First-principles data

Ir replacing Hf (Ir_Hf) in monoclinic hafnia (space group P21/c) (charge +2, spin 3/2, about C1 symmetry, nucleus: O with 1 Ir at 1.88 Å and 2 Hf at 2.29 to 2.33 Å, 1.88 Å from the atom with the most spin) was studied in r2SCAN on HSE06 geometries (remark: the ground state is unsure; in a test radical the isotropic part was over 25% off the all-electron value), where its isotropic ¹⁷O hyperfine coupling a equals -14.7 MHz and its axial ¹⁷O hyperfine coupling b (A∥ = a + 2b) equals -9.31 MHz.